Computed values

Ta3NbNi16Al4 (space group P-43m)
functional: HSE
remark: doubtful: the cell and its end members may not have kept one structure
E$_{mix}$ (ref. NbNi$_{4}$Al and TaNi$_{4}$Al, both F-43m): -0.426 meV/atom